Calculated properties

We ran ωB97X-D3(BJ) on gaseous Mo(iPrCp)H⁻ (sextet, anion of: hydrido(isopropylcyclopentadienyl)molybdenum) (remark: a ground state's spin is unsure) and found that its min. Mo-C distance (centre to ligand) is 2.492 Å, its longest Mo–C distance from the central atom to a ligand is 2.558 Å, its distance from the molybdenum centre to a ligand hydrogen atom is 1.800 Å and its H-Mo-iPrCp angle is 134 degrees.

We ran ωB97X-D3(BJ) on gaseous MoCpMe⁺ (quartet, cation of: (cyclopentadienyl)(methyl)molybdenum) and found that its min. Mo-C distance (centre to ligand) is 2.071 Å, its longest Mo–C distance from the central atom to a ligand is 2.385 Å and its carbon–molybdenum–cyclopentadienyl angle is 153 degrees.